the reaction SiHBr3* → SiHBr2* + Br* on Mo(321) | RPBE//rev-vdW-DF2 (remark: it probably has a faster way to split; no saddle, as the path falls straight to the products; a reactant or product has no intact minimum; further bonds break past the saddle) | maximum energy along the proposed reaction path, relative to the gas-phase reactant: -1.78 eV